First-principles data

## monoclinic Ir2NiGe4 (110) surface (C2/m, monoclinic), slab thickness = 10.1 Å
HSE06 hybrid DFT results
calculated band gap: 0.0 eV

## Co3PtPd2, thin film exposing the (100) face, about 11 Å thick, orientation given in the ordered crystal's axes, with copper in place of the outermost palladium
HISS results
calculated band gap: 0.0 eV

## rhombohedral Hf5N4 (10-11) surface (R-3m, rhombohedral), slab thickness = 11.0 Å
rev-vdW-DF2 results
calculated band gap: 0.0 eV

## MgCdHg3S5 (R3m)
HSEsol results
calculated band gap: 1.0 eV

## monoclinic CsKLi2Cd2O4 (Cm, monoclinic)
mBJ results
calculated band gap: 3.1 eV

## monoclinic Na2Be5Zn3P6 (Cm, monoclinic)
HSE06 hybrid DFT results
calculated band gap: 0.7 eV

## tetragonal V5W2Cr (100) surface (I4/mmm, tetragonal), slab thickness = 4.2 Å
HISS results
calculated band gap: 0.0 eV

## orthorhombic BaSr2RhO5 (Immm, orthorhombic)
r2SCAN-L results
calculated band gap: 0.0 eV

## Ca4SnP (P4/mmm), (101) surface, 16.4 Å film
r2SCAN meta-GGA results
calculated band gap: 0.0 eV

## Co3CuAl4 (P4/mmm), (110) surface, 4.0 Å film
HSE06 hybrid DFT results
calculated band gap: 0.0 eV

## orthorhombic Au3In2Bi (010) surface (Cmcm, orthorhombic), slab thickness = 3.8 Å
GGA-PBEsol results
calculated band gap: 0.0 eV

## monoclinic Sc3Ir2Ga4 (110) surface (C2/m, monoclinic), slab thickness = 7.8 Å
HSE06 hybrid DFT results
calculated band gap: 0.0 eV

## tetragonal germanium ditelluride (GeTe2) (I-42d, tetragonal), (110)-oriented surface, slab thickness = 12.3 Å
r2SCAN meta-GGA results
calculated band gap: 0.0 eV
experiment: GeTe2 (phase not stated): optical gap 0.81 eV (film, annealed at 160 °C, partly crystallised, Tauc plot)

## rhombohedral CaYSeS (11-20) surface (R3m, rhombohedral), slab thickness = 9.9 Å
HISS results
calculated band gap: 0.0 eV

## GdPdSb, thin film exposing the (10-10) face, approximately 8 Å thick, with Au on the outermost Pd sites
r2SCAN meta-GGA results
calculated band gap: 0.0 eV

## CaZr5N6, thin film exposing the (010) face, around 15 Å thick, {110} surface in the parent cubic setting
r2SCAN meta-GGA results
calculated band gap: 0.0 eV

## rhombohedral Tl3WO3F3 (R3, rhombohedral)
r2SCANh results
calculated band gap: 4.2 eV

## tetragonal Ag2TaNbO6 (P4/mmm, tetragonal)
GW (G0W0 from r2SCAN) results
calculated band gap: 2.8 eV

## triclinic KGeTe3 (P-1, triclinic)
GGA-PBEsol results
calculated band gap: 0.6 eV

## orthorhombic CsLi2Sb (Pmmn, orthorhombic)
HISS+SOC results
calculated band gap: 1.5 eV

## TiPt8, thin film exposing the (100) face, film thickness ~8 Å
HSE06 hybrid DFT results
calculated band gap: 0.0 eV

## YAgSnTe3 (P21/m), (100) surface, 8.5 Å film
HISS+SOC results
calculated band gap: 1.1 eV

## tetragonal CaAl2Te4 (I422, tetragonal)
sX-LDA results
calculated band gap: 1.7 eV

## tetragonal Ti4GeSi (101) surface (P4/mcc, tetragonal), slab thickness = 3.9 Å
r2SCAN meta-GGA results
calculated band gap: 0.0 eV